DFT results

We ran rSCAN on BaBrI2K [P4/mmm] (under 1.5 GPa pressure) (remark: doubtful: it includes the strain energy of another functional's geometry) and found that its enthalpy relative to the Pmmm structure is 41.17 meV/atom.